Computed values

* monoclinic MgZn3S2Te2 in No. 5, -0.8% uniaxial strain along [100]: DFT-r2SCAN volume 24.6 Å³/atom
* Ga4P2AsSb in P3m1, +2% uniaxial strain along [1-100]: DFT-r2SCAN energy relative to the unstrained cell 3.022 meV/atom, uniaxial stress, positive in tension 2.143 GPa
* trigonal Rh2Al2Sn in No. 164, on the lattice of Rh2In2Sn: DFT-HSE06 density of states within about 0.2 eV of the Fermi level 0.373 states/eV per atom
* Zn3V2O8 in P-1: DFT-r2SCAN (remark: without LO-TO splitting) top optical phonon 908 cm-1